Calculated properties

Q: What does r2SCAN+rVV10 give for a C atom (in C5HF6O2; bonded to 3 F and C; one of 2 alike) of reacted hexafluoroacetylacetone (enol) (split into C5HF6O2 (on Hf) and H (on O)) on (-111) face of monoclinic-phase HfO2 hydroxylated to 2.3 terminal and 2.3 bridging OH nm⁻² with 2.3 coadsorbed H2O nm⁻² (surface coverage 0.76 nm⁻²) (remark: other products may be lower)?
A: The shortest C-F bond distance is 1.34 Å, the longest C–F bond length is 1.35 Å, the carbon–carbon bond length is 1.54 Å and the vertical offset Δz from the highest non-H atom of the pre-adsorption surface is 3.0 Å.

Task: estimate the r2SCAN+rVV10 result for a C atom (bonded to 3 F and C; one of 2 alike) of intact adsorbed hexafluoroacetylacetone (enol) on fluorinated wurtzite ZnO(10-10), with 11.9 F per nm² (coverage 0.75 per nm²) (remark: the surface is metastable, as it has a lower form; at best metastable, as a reacted form is lower; a bond of the surface opens).
Answer: shortest C-F bond distance 1.33 Å, longest C–F bond length 1.34 Å, carbon–carbon bond length 1.54 Å and vertical offset Δz from the highest non-H atom of the pre-adsorption surface 1.8 Å